Calculated properties

Task: estimate the r2SCAN+rVV10 result for yttrium-doped wurtzite Al$_{0.75}$Sc$_{0.25}$N (8.33% of cation sites) (zero pressure, one Al$_{32}$Sc$_{12}$Y$_4$N$_{48}$ SQS, single-domain state) (remark: not checked against measurements).
Answer: piezoelectric constant e33 2.38 C/m², piezoelectric constant e31 -0.74 C/m², piezoelectric constant e15 -0.31 C/m² and piezoelectric constant e31,f of a clamped film -2.11 C/m²

Q: What does r2SCAN meta-GGA give for polar orthorhombic (Pca21) HfO2 with Y on 6.25% of the cation sites and Ta on 6.25% of the cation sites ((001) film at +2% biaxial strain, one quasi-random Hf28Y2Ta2O64 cell, single domain, axis 1 the long one and 3 along the polarization as counted from fluorite) (remark: not checked against measurements)?
A: The piezoelectric constant e33 is -2.22 C/m², the piezoelectric constant e31 is -3.95 C/m², the piezoelectric constant e32 is -2.12 C/m², the piezoelectric constant e15 is -0.75 C/m² and the piezoelectric constant e24 is 0.35 C/m².

Task: estimate the DFT (PBEsol) result for Be-substituted wurtzite Al$_{0.75}$Sc$_{0.25}$N, 18.8% on cation sites, with 6.25% of N sites vacant to compensate (zero pressure, one Al$_{27}$Sc$_{12}$Be$_9$N$_{45}$ SQS, single-domain state) (remark: not checked against measurements).
Answer: piezoelectric constant e33 2.71 C/m², piezoelectric constant e31 -0.64 C/m², piezoelectric constant e15 -0.11 C/m² and piezoelectric constant e31,f of a clamped film -2.66 C/m²

Q: What does DFT-LDA give for scandium-doped wurtzite AlN (41.7% of cation sites) ((0001) thin film under 0% biaxial strain, one quasirandom Al$_{28}$Sc$_{20}$N$_{48}$ supercell, monodomain state) (remark: not checked against measurements; functionals disagree widely)?
A: The piezoelectric constant e33 is 3.53 C/m².

Task: estimate the HSE06 hybrid DFT result for polar orthorhombic (Pca21) HfO2 with Ce on 37.5% of the cation sites (stress-free, one quasi-random Hf20Ce12O64 cell, single domain, axis 1 the long one and 3 along the polarization as counted from fluorite) (remark: not checked against measurements; the polar phase is strongly distorted; functionals disagree widely).
Answer: piezoelectric constant e33 0.11 C/m²

Q: What does r2SCAN+rVV10 give for polar orthorhombic (Pca21) HfO2 with Sr on 3.12% of the cation sites and compensating vacancies on 1.56% of the O sites ((001) film at 0% biaxial strain, one quasi-random Hf31SrO63 cell, single domain, axis 1 the long one and 3 along the polarization as counted from fluorite) (remark: not checked against measurements)?
A: The piezoelectric constant e33 is -1.39 C/m², the piezoelectric constant e31 is -1.47 C/m², the piezoelectric constant e32 is -1.54 C/m², the piezoelectric constant e15 is -0.24 C/m² and the piezoelectric constant e24 is 0.55 C/m².

Task: estimate the r2SCAN+rVV10 result for wurtzite-structure GaN containing 16.7 at.% calcium and 16.7 at.% silicon relative to total cations ((0001) thin film under +2% biaxial strain, one quasirandom Ga$_{32}$Ca$_8$Si$_8$N$_{48}$ supercell, monodomain state) (remark: not checked against measurements).
Answer: piezoelectric constant e33 1.10 C/m², piezoelectric constant e31 -0.24 C/m², piezoelectric constant e15 -0.17 C/m² and piezoelectric constant e31,f of a clamped film -0.63 C/m²

Q: What does HSE06 hybrid DFT give for wurtzite-structure AlN containing 12.5 at.% magnesium and 12.5 at.% hafnium relative to total cations (zero pressure, one Al$_{36}$Mg$_6$Hf$_6$N$_{48}$ SQS, single-domain state) (remark: not checked against measurements)?
A: The piezoelectric constant e33 is 2.46 C/m², the piezoelectric constant e31 is -0.74 C/m², the piezoelectric constant e15 is -0.26 C/m² and the piezoelectric constant e31,f of a clamped film is -1.98 C/m².

Task: estimate the DFT-LDA result for wurtzite-structure Al$_{0.75}$Sc$_{0.25}$N containing 2.08 at.% zinc and 2.08 at.% zirconium relative to total cations (zero pressure, one Al$_{34}$Sc$_{12}$ZrZnN$_{48}$ SQS, single-domain state) (remark: not checked against measurements).
Answer: piezoelectric constant e33 2.48 C/m², piezoelectric constant e31 -0.77 C/m², piezoelectric constant e15 -0.31 C/m² and piezoelectric constant e31,f of a clamped film -2.27 C/m²

Task: estimate the r2SCAN+rVV10 result for lutetium-doped wurtzite AlN (8.33% of cation sites) ((0001) thin film under +3% biaxial strain, one quasirandom Al$_{44}$Lu$_4$N$_{48}$ supercell, monodomain state) (remark: not checked against measurements).
Answer: piezoelectric constant e33 2.39 C/m², piezoelectric constant e31 -0.50 C/m², piezoelectric constant e15 -0.11 C/m² and piezoelectric constant e31,f of a clamped film -1.55 C/m²

Q: What does DFT (PBEsol) give for wurtzite-structure AlN containing 8.33 at.% strontium and 8.33 at.% silicon relative to total cations (zero pressure, one Al$_{40}$Sr$_4$Si$_4$N$_{48}$ SQS, single-domain state) (remark: not checked against measurements)?
A: The piezoelectric constant e33 is 1.35 C/m², the piezoelectric constant e31 is -0.47 C/m², the piezoelectric constant e15 is -0.43 C/m² and the piezoelectric constant e31,f of a clamped film is -0.93 C/m².

Q: What does r2SCAN+rVV10 give for wurtzite GaN with Be on 2.08% of the cation sites and O on 2.08% of the anion sites (stress-free, one quasi-random Ga47BeN47O cell, single domain) (remark: not checked against measurements)?
A: The piezoelectric constant e33 is 0.82 C/m², the piezoelectric constant e31 is -0.38 C/m², the piezoelectric constant e15 is -0.27 C/m² and the piezoelectric constant e31,f of a clamped film is -0.58 C/m².

Q: What does r2SCAN+rVV10 give for scandium-doped wurtzite AlN (50% of cation sites) ((0001) thin film under +2% biaxial strain, one quasirandom Al$_{24}$Sc$_{24}$N$_{48}$ supercell, monodomain state) (remark: not checked against measurements)?
A: The piezoelectric constant e33 is 5.03 C/m², the piezoelectric constant e31 is -0.97 C/m², the piezoelectric constant e15 is -0.03 C/m² and the piezoelectric constant e31,f of a clamped film is -8.16 C/m².

Q: What does DFT-LDA give for wurtzite GaN with Zn on 16.7% of the cation sites and Zr on 16.7% of the cation sites (stress-free, one quasi-random Ga32Zn8Zr8N48 cell, single domain) (remark: not checked against measurements)?
A: The piezoelectric constant e33 is 1.95 C/m², the piezoelectric constant e31 is -0.57 C/m², the piezoelectric constant e15 is -0.31 C/m² and the piezoelectric constant e31,f of a clamped film is -1.45 C/m².

Q: What does DFT (PBEsol) give for the polar Pca2₁ phase of ZrO$_2$ with 6.25 cat.% La and compensating vacancies on 1.56% of O sites ((001) thin film under -1% epitaxial strain, equal biaxial, one Zr$_{30}$La$_2$O$_{63}$ SQS supercell, single-domain, Cartesian 1 along the longest lattice vector of the polar cell, 3 along +P with fluorite as the zero of polarization) (remark: not checked against measurements)?
A: The piezoelectric constant e33 is -1.32 C/m², the piezoelectric constant e31 is -1.05 C/m², the piezoelectric constant e32 is -1.78 C/m², the piezoelectric constant e15 is -0.16 C/m² and the piezoelectric constant e24 is 0.80 C/m².

Q: What does HSE06 hybrid DFT give for wurtzite-structure AlN containing 6.25 at.% zinc and 2.08 at.% molybdenum relative to total cations (zero pressure, one Al$_{44}$Zn$_3$MoN$_{48}$ SQS, single-domain state) (remark: not checked against measurements)?
A: The piezoelectric constant e33 is 1.51 C/m², the piezoelectric constant e31 is -0.60 C/m², the piezoelectric constant e15 is -0.30 C/m² and the piezoelectric constant e31,f of a clamped film is -1.07 C/m².

Q: What does r2SCAN+rVV10 give for the polar Pca2₁ phase of HfO$_2$ with 6.25 cat.% Nd and compensating vacancies on 1.56% of O sites (stress-free, one Hf$_{30}$Nd$_2$O$_{63}$ SQS, monodomain, 1 = long axis, 3 = polarization direction with fluorite as the nonpolar reference) (remark: not checked against measurements)?
A: The piezoelectric constant e33 is -1.49 C/m², the piezoelectric constant e31 is -1.54 C/m², the piezoelectric constant e32 is -1.52 C/m², the piezoelectric constant e15 is -0.25 C/m² and the piezoelectric constant e24 is 0.59 C/m².

Q: What does DFT-LDA give for polar orthorhombic (Pca21) ZrO2 with N on 1.56% of the anion sites and F on 1.56% of the anion sites (fully relaxed Zr$_{32}$O$_{62}$NF supercell, single-domain, x_1 along the long axis and x_3 along P, with P referenced to fluorite) (remark: not checked against measurements)?
A: The piezoelectric constant e33 is -1.61 C/m², the piezoelectric constant e31 is -1.15 C/m², the piezoelectric constant e32 is -1.64 C/m², the piezoelectric constant e15 is -0.19 C/m² and the piezoelectric constant e24 is 0.74 C/m².

Task: estimate the DFT-LDA result for wurtzite-structure GaN containing 8.33 at.% strontium and 8.33 at.% silicon relative to total cations (zero pressure, one Ga$_{40}$Sr$_4$Si$_4$N$_{48}$ SQS, single-domain state) (remark: not checked against measurements).
Answer: piezoelectric constant e33 1.02 C/m², piezoelectric constant e31 -0.36 C/m², piezoelectric constant e15 -0.37 C/m² and piezoelectric constant e31,f of a clamped film -0.69 C/m²

Q: What does DFT-LDA give for Hf$_{0.5}$Zr$_{0.5}$O$_2$ in the polar orthorhombic Pca2_1 phase ((001) thin film under +1% epitaxial strain, equal biaxial, one Hf$_{16}$Zr$_{16}$O$_{64}$ SQS supercell, single-domain, Cartesian 1 along the longest lattice vector of the polar cell, 3 along +P with fluorite as the zero of polarization) (remark: not checked against measurements)?
A: The piezoelectric constant e33 is -1.89 C/m², the piezoelectric constant e31 is -1.65 C/m², the piezoelectric constant e32 is -1.59 C/m², the piezoelectric constant e15 is -0.29 C/m² and the piezoelectric constant e24 is 0.67 C/m².

Q: What does HSE06 hybrid DFT give for wurtzite Al$_{0.67}$Sc$_{0.33}$N with 8.33% of the anions replaced by P (zero pressure, one Al$_{32}$Sc$_{16}$P$_4$N$_{44}$ SQS, single-domain state) (remark: not checked against measurements)?
A: The piezoelectric constant e33 is 1.85 C/m², the piezoelectric constant e31 is -0.59 C/m², the piezoelectric constant e15 is -0.22 C/m² and the piezoelectric constant e31,f of a clamped film is -1.46 C/m².

Task: estimate the r2SCAN+rVV10 result for the polar Pca2₁ phase of Hf$_{0.5}$Zr$_{0.5}$O$_2$ with 12.5 cat.% Ga and compensating vacancies on 3.12% of O sites ((001) thin film under -2% epitaxial strain, equal biaxial, one Hf$_{14}$Zr$_{14}$Ga$_4$O$_{62}$ SQS supercell, single-domain, Cartesian 1 along the longest lattice vector of the polar cell, 3 along +P with fluorite as the zero of polarization) (remark: not checked against measurements).
Answer: piezoelectric constant e33 -1.04 C/m², piezoelectric constant e31 -1.19 C/m², piezoelectric constant e32 -1.74 C/m², piezoelectric constant e15 -0.09 C/m² and piezoelectric constant e24 0.67 C/m²

Q: What does r2SCAN meta-GGA give for wurtzite-structure AlN containing 25 at.% magnesium and 12.5 at.% tantalum relative to total cations (zero pressure, one Al$_{30}$Mg$_{12}$Ta$_6$N$_{48}$ SQS, single-domain state) (remark: not checked against measurements)?
A: The piezoelectric constant e33 is 1.95 C/m², the piezoelectric constant e31 is -0.53 C/m², the piezoelectric constant e15 is -0.25 C/m² and the piezoelectric constant e31,f of a clamped film is -1.44 C/m².

Q: What does r2SCAN+rVV10 give for Zr-doped wurtzite GaN with Zr on 12.5% of cation sites and charge-compensating vacancies on 4.17% of cation sites (zero pressure, one Ga$_{40}$Zr$_6$N$_{48}$ SQS, single-domain state) (remark: not checked against measurements)?
A: The piezoelectric constant e33 is 1.56 C/m², the piezoelectric constant e31 is -0.41 C/m², the piezoelectric constant e15 is -0.26 C/m² and the piezoelectric constant e31,f of a clamped film is -0.98 C/m².

Task: estimate the DFT-LDA result for the polar Pca2₁ phase of HfO$_2$ with 12.5 cat.% Y and compensating vacancies on 3.12% of O sites ((111) thin film under +2% epitaxial strain, equal biaxial, one Hf$_{28}$Y$_4$O$_{62}$ SQS supercell, single-domain, Cartesian 1 along the longest lattice vector of the polar cell, 3 along +P with fluorite as the zero of polarization) (remark: not checked against measurements; the polar phase is strongly distorted; functionals disagree widely).
Answer: piezoelectric constant e33 -0.49 C/m²

Q: What does r2SCAN+rVV10 give for w-AlN with 12.5% of the cation sites occupied by Mg and 12.5% by Hf (dopants filling adjacent c-planes in sequence) (Al$_{36}$Mg$_6$Hf$_6$N$_{48}$ periodic cell, no epitaxial constraint, relaxed lattice, free of domain walls) (remark: not checked against measurements)?
A: The piezoelectric constant e33 is 1.32 C/m², the piezoelectric constant e31 is -0.47 C/m², the piezoelectric constant e15 is -0.43 C/m² and the piezoelectric constant e31,f of a clamped film is -0.93 C/m².

Q: What does HSE06 hybrid DFT give for yttrium-doped wurtzite Al$_{0.83}$Sc$_{0.17}$N (4.17% of cation sites) (zero pressure, one Al$_{38}$Sc$_8$Y$_2$N$_{48}$ SQS, single-domain state) (remark: not checked against measurements)?
A: The piezoelectric constant e33 is 1.99 C/m², the piezoelectric constant e31 is -0.69 C/m², the piezoelectric constant e15 is -0.31 C/m² and the piezoelectric constant e31,f of a clamped film is -1.61 C/m².

Task: estimate the r2SCAN+rVV10 result for polar orthorhombic (Pca21) HfO2 with Ga on 18.8% of the cation sites and compensating vacancies on 4.69% of the O sites (stress-free, one quasi-random Hf26Ga6O61 cell, single domain, axis 1 the long one and 3 along the polarization as counted from fluorite) (remark: not checked against measurements).
Answer: piezoelectric constant e33 -1.38 C/m², piezoelectric constant e31 -0.90 C/m², piezoelectric constant e32 -0.99 C/m², piezoelectric constant e15 -0.04 C/m² and piezoelectric constant e24 0.46 C/m²

Q: What does DFT (PBEsol) give for polar orthorhombic (Pca21) HfO2 with Si on 12.5% of the cation sites, with the dopants filling adjacent cation planes in turn, normal to the polar phase's a axis (stress-free, Hf28Si4O64 cell, single domain, axis 1 the long one and 3 along the polarization as counted from fluorite) (remark: not checked against measurements)?
A: The piezoelectric constant e33 is -1.18 C/m², the piezoelectric constant e31 is -1.32 C/m², the piezoelectric constant e32 is -1.23 C/m², the piezoelectric constant e15 is -0.20 C/m² and the piezoelectric constant e24 is 0.79 C/m².

Q: What does DFT-LDA give for wurtzite-structure Al$_{0.67}$Sc$_{0.33}$N containing 4.17 at.% calcium and 4.17 at.% silicon relative to total cations (zero pressure, one Al$_{28}$Sc$_{16}$Si$_2$Ca$_2$N$_{48}$ SQS, single-domain state) (remark: not checked against measurements)?
A: The piezoelectric constant e33 is 2.63 C/m², the piezoelectric constant e31 is -0.72 C/m², the piezoelectric constant e15 is -0.30 C/m² and the piezoelectric constant e31,f of a clamped film is -2.65 C/m².

Q: What does DFT (PBEsol) give for polar o-HfO$_2$ with 12.5% of the cations replaced by Ce ((001) thin film under +2% epitaxial strain, equal biaxial, one Hf$_{28}$Ce$_4$O$_{64}$ SQS supercell, single-domain, Cartesian 1 along the longest lattice vector of the polar cell, 3 along +P with fluorite as the zero of polarization) (remark: not checked against measurements)?
A: The piezoelectric constant e33 is -2.19 C/m², the piezoelectric constant e31 is -2.82 C/m², the piezoelectric constant e32 is -1.72 C/m², the piezoelectric constant e15 is -0.50 C/m² and the piezoelectric constant e24 is 0.47 C/m².

Task: estimate the r2SCAN+rVV10 result for polar orthorhombic (Pca21) HfO2 with Lu on 6.25% of the cation sites and Nb on 6.25% of the cation sites (stress-free, one quasi-random Hf28Lu2Nb2O64 cell, single domain, axis 1 the long one and 3 along the polarization as counted from fluorite) (remark: not checked against measurements).
Answer: piezoelectric constant e33 -1.40 C/m², piezoelectric constant e31 -1.70 C/m², piezoelectric constant e32 -1.49 C/m², piezoelectric constant e15 -0.25 C/m² and piezoelectric constant e24 0.68 C/m²